Calculated properties

formula	case	method	remark	result
a shorted capacitor of wurtzite Al0.67Sc0.33N (0001) between W(110) electrodes	8 cation planes thick, ordered alloy with zigzag chains of the rarer cation, bcc W strained to fit the film, abrupt single-domain model, with 1 N added for each outermost cation at its top interface, polarized toward the top interface, planes counted from the interface that the polarization points away from	r2SCAN+rVV10	not checked against measurements	polar cation–anion offset (out of plane, cation plane no. 7) 0.53 Å; polar cation–anion offset (out of plane, cation plane no. 8) 0.55 Å
polar tetragonal (P4mm) KNbO3(001) slab between the (001) faces of two short-circuited iron electrodes	KO-ended film 17 cation planes thick, bcc Fe electrodes in-plane matched to the film, abrupt single-domain, plane numbering increasing along P	r2SCAN+rVV10	not checked against measurements	polar cation–anion offset (out of plane, cation plane no. 7) 0.05 Å; polar cation–anion offset (out of plane, cation plane no. 8) 0.10 Å; polar cation–anion offset (out of plane, cation plane no. 9) 0.06 Å; polar cation–anion offset (out of plane, cation plane no. 10) 0.10 Å; polar cation–anion offset (out of plane, cation plane no. 11) 0.05 Å; polar cation–anion offset (out of plane, cation plane no. 12) 0.10 Å
shorted capacitor of wurtzite Al0.67Sc0.33N (0001) on Mo(110) and under Ti-ended TiN(111)	8 cation planes thick, ordered alloy with zigzag chains of the rarer cation, bcc Mo and rock-salt TiN strained to fit the film, abrupt single-domain model, polarized toward the top interface, planes counted from the interface that the polarization points away from	r2SCAN+rVV10	not checked against measurements; the top electrode is strained by up to 5.6%	polar cation–anion offset (out of plane, cation plane no. 7) 0.52 Å; polar cation–anion offset (out of plane, cation plane no. 8) 0.55 Å
short-circuited capacitor of tetragonal P4mm PbTiO3 (001) between a SrO-terminated SrRuO3(001) bottom electrode and a SrO-terminated SrVO3(001) top electrode	17 cation planes thick, ending in TiO2, cubic perovskite SrRuO3 and cubic perovskite SrVO3 strained to fit the film, abrupt single-domain model, polarized away from the top interface, reached by spontaneous reversal from the opposite polarity, planes counted from the interface that the polarization points away from	r2SCAN+rVV10	not checked against measurements	polar cation–anion offset (out of plane, cation plane no. 7) 0.22 Å; polar cation–anion offset (out of plane, cation plane no. 8) 0.27 Å; polar cation–anion offset (out of plane, cation plane no. 9) 0.22 Å; polar cation–anion offset (out of plane, cation plane no. 10) 0.27 Å; polar cation–anion offset (out of plane, cation plane no. 11) 0.22 Å; polar cation–anion offset (out of plane, cation plane no. 12) 0.27 Å
a shorted capacitor of tetragonal (P4mm) PbTiO3 (001) between Cu(001) electrodes	16 cation planes thick, ending in TiO2 below and PbO above, fcc Cu strained to fit the film, abrupt single-domain model, polarized toward the top interface, planes counted from the interface that the polarization points away from	r2SCAN+rVV10	not checked against measurements; the electrode is strained by up to 8.7%	polar cation–anion offset (out of plane, cation plane no. 7) 0.31 Å; polar cation–anion offset (out of plane, cation plane no. 8) 0.41 Å; polar cation–anion offset (out of plane, cation plane no. 9) 0.31 Å; polar cation–anion offset (out of plane, cation plane no. 10) 0.41 Å; polar cation–anion offset (out of plane, cation plane no. 11) 0.31 Å; polar cation–anion offset (out of plane, cation plane no. 12) 0.41 Å
wurtzite AlN(0001) film sandwiched between two Al(111) electrodes under short-circuit boundary conditions	8 cation planes thick, fcc Al strained to fit the film, abrupt single-domain model, polarized from bottom to top, with one N vacancy in the outermost layer at the bottom interface, one per 58 Å², neutral cell, planes counted from the interface that the polarization points away from	r2SCAN+rVV10	not checked against measurements; an electrode reconstructed	polar cation–anion offset (out of plane, cation plane no. 7) 0.59 Å; polar cation–anion offset (out of plane, cation plane no. 8) 0.62 Å